First-principles data

Within LDA, Mg3Ir2RuIn3 (P-62m) is found to have a near-Fermi-level density of states (DOS, window half-width ≈ 0.2 eV) of 0.682 states/eV per atom. Within r²SCAN+SOC, Ta2HfC2Si (I4mm) (on the lattice of Ta2NbC2Si) is found to have a near-Fermi-level density of states (DOS, window half-width ≈ 0.2 eV) of 0.301 states/eV per atom.